Calculated properties

| compound | space group | case | theory | result |
|---|---|---|---|---|
| Ba₂CaPoO₆ | Fm-3m | spin polarization neglected | r²SCANh | volume 16 Å³ per atom |
| CuP₂O₆ | C2/c | - | r²SCAN+U+rVV10 | bulk modulus 47 GPa |
| LiBeB₅As | Cmce | substitutional germanium on the arsenic site | the study of a defect (r²SCAN+rVV10, against HSE06's band edges) | defect's formation energy in mid-gap, under the growth that favours it 0.81 eV |
| MoNi₁₂Zn₃ | P4/mmm | - | DFT (r2SCAN) | mean energy of a set of vacancies 1.44 eV |
| Cs₂ThO₃ | Cmcm | - | r²SCAN+rVV10 | bulk modulus 38 GPa |
| PdAl₄F₁₅ | P-1 | - | DFT (r2SCAN) | shear modulus 56 GPa; Young's modulus 122 GPa |
| Al₃O₄(OH) | C2 | spin polarization neglected | DFT (r2SCAN) | volume 8 Å³ per atom |
| Sc₃Hf₂Si₃(10-12) surface | P6₃/mcm | - | DFT (r2SCAN) | surface energy 1.6 J/m² |